{"formula": "bare Ge(100) p(2×2) surface with tilted dimers", "case": "Si atom (in Cl3Si; bonded to 3 Cl, and to Ge of the surface) of reacted SiCl4 (split into Cl3Si (on Ge) and Cl (on Ge)), coverage = 0.78/nm2", "xc": "r2SCAN+rVV10", "remark": "other products may be lower", "shortest Si-Cl bond distance [Å]": 2.04, "maximum Si–Cl bond length [Å]": 2.06, "bond length between adsorbate Si and surface Ge [Å]": 2.35, "Δz above the uppermost heavy atom of the adsorbate-free surface [Å]": 1.7}
{"formula": "clean (-111)-oriented monoclinic ZrO2 surface", "case": "Si atom (in Cl4Si2; bonded to 2 Cl and Si, and to O of the surface; one of 2 alike) of reacted Si2Cl6 (split into Cl4Si2 (on O and Zr) and 2 × Cl (on Zr)), coverage = 0.75/nm2", "xc": "r2SCAN+rVV10", "remark": "other products may be lower", "shortest Si-Cl bond distance [Å]": 2.03, "maximum Si–Cl bond length [Å]": 2.05, "length of the Si–Si bond [Å]": 2.34, "bond length between adsorbate Si and surface O [Å]": 1.61, "Δz above the uppermost heavy atom of the adsorbate-free surface [Å]": 1.7}
{"formula": "AlN(0001), with NH2 on three in four of the top Al atoms and NH3 on the rest", "case": "Si atom (in Cl5Si2; bonded to 3 Cl and Si) of reacted Si2Cl6 (split into Cl5H2NSi2 (with NH2 from the slab, with no bond to the surface) and Cl (on Al)), coverage 1.00 per nm²", "xc": "r2SCAN+rVV10", "remark": "the slab has an unscreened polarization field; other products may be lower", "shortest Si-Cl bond distance [Å]": 2.04, "maximum Si–Cl bond length [Å]": 2.05, "length of the Si–Si bond [Å]": 2.36, "Δz above the uppermost heavy atom of the adsorbate-free surface [Å]": 4.1}
{"formula": "adsorbate-free Ir(111)", "case": "Si atom (in Cl2Si; bonded to 2 Cl, and to 3 Ir of the surface) of reacted SiHCl3 (split into Cl2Si (on Ir), H (on Ir) and Cl (on Ir)), coverage = 0.98/nm2", "xc": "r2SCAN+rVV10", "remark": "other products may be lower", "shortest Si-Cl bond distance [Å]": 2.04, "maximum Si–Cl bond length [Å]": 2.14, "shortest Si–Ir bond length to the surface [Å]": 2.27, "longest Si–Ir bond length to the surface [Å]": 2.89, "Δz above the uppermost heavy atom of the adsorbate-free surface [Å]": 1.9}
{"formula": "amorphous InGaZnO4 with 6.9 OH per nm²", "case": "Si atom (bonded to 3 Cl and Si) of intact adsorbed Si2Cl6, coverage 0.86 per nm²", "xc": "r2SCAN+rVV10", "remark": "one small patch, and a learned potential made the glass; the surface is metastable, as it has a lower form; at best metastable, as a reacted form is lower; a bond of the surface opens", "shortest Si-Cl bond distance [Å]": 2.05, "maximum Si–Cl bond length [Å]": 2.22, "length of the Si–Si bond [Å]": 2.40, "Δz above the uppermost heavy atom of the adsorbate-free surface [Å]": 1.7}
{"formula": "α-cristobalite SiO2(101) with 4.9 single silanols per nm²", "case": "Si atom (in Cl5Si2; bonded to 3 Cl and Si) of the adsorbed product of the step O-H* + Si2Cl6 → O-Si(SiCl3)Cl2* + HCl (SiCl3 = trichlorosilyl), coverage 0.61 per nm²", "xc": "r2SCAN+rVV10", "remark": "the product may have lower forms", "shortest Si-Cl bond distance [Å]": 2.03, "maximum Si–Cl bond length [Å]": 2.05, "length of the Si–Si bond [Å]": 2.34, "Δz above the uppermost heavy atom of the adsorbate-free surface [Å]": 2.1}